Relaxed structures from a DFT study of the gas-phase ligand exchange Al(C2H5)F2 + Zn(C2H5)2 → Al(C2H5)2F + Zn(C2H5)F

They can include metastable forms and fragments. Learned potentials proposed many of the starting structures.

The products' complex (1 Al, 6 C, 2 F, 15 H and 1 Zn atoms, singlet), relaxed in ωB97X-D3(BJ):
25
pbc="F F F"
Al 0.425 -1.313 0.74
C -1.136 -2.448 1.039
H -1.349 -2.521 2.121
H -0.919 -3.483 0.717
C -2.376 -1.919 0.297
H -2.639 -0.898 0.627
H -2.205 -1.874 -0.793
H -3.272 -2.543 0.453
F -0.101 0.406 0.942
F 0.499 -0.942 -1.032
Zn -0.165 0.923 -0.979
C -0.625 2.442 -2.104
H -1.279 2.072 -2.912
H 0.303 2.777 -2.599
C -1.29 3.608 -1.359
H -0.642 4.01 -0.563
H -2.236 3.305 -0.882
H -1.523 4.443 -2.041
C 2.246 -1.497 1.416
H 2.659 -2.478 1.115
H 2.235 -1.517 2.521
C 3.166 -0.368 0.921
H 3.227 -0.35 -0.181
H 4.2 -0.458 1.296
H 2.796 0.622 1.24

An intermediate (1 Al, 6 C, 2 F, 15 H and 1 Zn atoms, singlet), relaxed in ωB97X-D3(BJ):
25
pbc="F F F"
Al -1.485 1.404 -0.65
C -0.956 1.929 1.148
H -1.858 2.207 1.721
H -0.321 2.832 1.148
C -0.236 0.765 1.852
H 0.681 0.457 1.313
H -0.885 -0.124 1.927
H 0.088 1.011 2.877
F -2.392 2.386 -1.648
F -2.119 -0.216 -0.622
Zn -0.095 -0.839 -0.898
C 0.441 -2.652 -0.422
H 1.542 -2.721 -0.411
H 0.106 -3.324 -1.231
C -0.138 -3.117 0.923
H 0.226 -2.498 1.76
H -1.239 -3.059 0.936
H 0.137 -4.161 1.151
C 0.35 1.01 -1.759
H -0.178 1.875 -2.214
H 0.539 0.429 -2.686
C 1.685 1.505 -1.173
H 1.521 2.136 -0.287
H 2.261 2.098 -1.902
H 2.327 0.668 -0.854

The reactants' complex (1 Al, 6 C, 2 F, 15 H and 1 Zn atoms, singlet), relaxed in ωB97X-D3(BJ):
25
pbc="F F F"
Al -0.773 0.151 0.794
C -0.957 0.574 2.679
H -0.588 -0.276 3.28
H -2.039 0.631 2.897
C -0.271 1.874 3.127
H -0.627 2.745 2.55
H 0.823 1.825 2.994
H -0.451 2.1 4.192
F -1.724 0.889 -0.413
F -0.779 -1.488 0.271
Zn 0.145 -0.348 -1.5
C -0.051 -1.09 -3.289
H 0.791 -1.777 -3.484
H 0.049 -0.274 -4.025
C -1.39 -1.82 -3.476
H -1.503 -2.652 -2.762
H -2.247 -1.145 -3.317
H -1.49 -2.242 -4.491
C 1.148 0.699 0.046
H 0.87 1.629 0.585
H 1.666 1.148 -0.823
C 2.153 -0.119 0.876
H 1.694 -0.521 1.795
H 3.028 0.477 1.184
H 2.522 -0.989 0.311
